Calculations on a Mo atom (bonded to 6 F, and to O of the surface) of intact adsorbed MoF6 on fluorinated wurtzite ZnO(10-10), with 11.9 F per nm² (coverage 0.75 per nm²) with r2SCAN+rVV10 (remark: the surface is metastable, as it has a lower form; partly dissociated, with a bond stretched by over 18%; at best metastable, as a reacted form is lower; a bond of the surface opens) yield a shortest Mo–F bond length of 1.84 Å, a maximum Mo–F bond length of 2.26 Å, a Mo(adsorbate)-O(surface) bond distance of 1.70 Å and a height z (z = 0 at the top heavy atom of the adsorbate-free surface) of 0.3 Å.
With r2SCAN+rVV10, we obtain for a Mo atom (bonded to 6 F, and to O of the surface) of intact adsorbed MoF6 on OH- and NH-covered beta-phase Si3N4(0001) (6.0 and 6.0 per nm², respectively) (coverage 0.67 per nm²) (remark: the surface is metastable, as it has a lower form; a bond of the surface opens) a shortest Mo–F bond length of 1.83 Å, a maximum Mo–F bond length of 1.97 Å, a Mo(adsorbate)-O(surface) bond distance of 1.90 Å and a height z (z = 0 at the top heavy atom of the adsorbate-free surface) of 1.7 Å.